First-principles data

| Crystal | Space group | System | Theory | Remark | Result |
|---|---|---|---|---|---|
| Sc2InAlO6 | P-6m2 | - | DFT-LDA | doubtful: it includes the strain energy of another functional's geometry | enthalpy of formation -3.1 eV atom⁻¹ |
| TiSi2O6 | C222 | -0.8% strain applied along the [010] axis | rigid-ion Morse (force field) | - | atomic volume 15 Å³/atom |
| In2PSb | P-4m2 | - | r2SCAN meta-GGA | doubtful: the gap is so narrow that the bands may be crossed or inverted | calculated VBM–CBM gap 0.1 eV |
| Sn2Mg3As2O2 | I4/mmm | - | MACE-MPA-0 (machine-learned potential) | - | atomic volume 18 Å³/atom |